{"formula": "Ge", "case": "point defect Fe(Ge), at the measured lattice, charge -2, spin 2, about D2d symmetry, nucleus: Ge with 4 Ge at 2.44 to 2.46 Å, 3.97 Å from the atom with the most spin, mean of 8 alike", "xc": "HSE06", "remark": "the isotropic part lacks core polarization", "isotropic ⁷³Ge hyperfine coupling a [MHz]": -3.45, "axial ⁷³Ge hyperfine coupling b (A∥ = a + 2b) [MHz]": -0.19}
{"formula": "rutile GeO2", "case": "point defect Ag(Ge), charge 0, spin 1/2, about D2h symmetry, nucleus: Ge with 6 O at 1.82 to 1.92 Å, 3.48 Å from the atom with the most spin, mean of 4 alike", "xc": "HSE06", "remark": "the isotropic part lacks core polarization", "isotropic ⁷³Ge hyperfine coupling a [MHz]": 0.55, "axial ⁷³Ge hyperfine coupling b (A∥ = a + 2b) [MHz]": -0.39}
{"formula": "zinc-blende SiGe", "sg": "F-43m", "case": "point defect Fe(Si), an ordered alloy, charge -1, spin 5/2, about Td symmetry, nucleus: Ge with 4 Si at 2.39 to 2.40 Å, 6.06 Å from the atom with the most spin, mean of 12 alike", "xc": "r²SCAN on HSE06 geometries", "remark": "the ground state is unsure; the isotropic part lacks core polarization", "isotropic ⁷³Ge hyperfine coupling a [MHz]": -1.48, "axial ⁷³Ge hyperfine coupling b (A∥ = a + 2b) [MHz]": -0.23}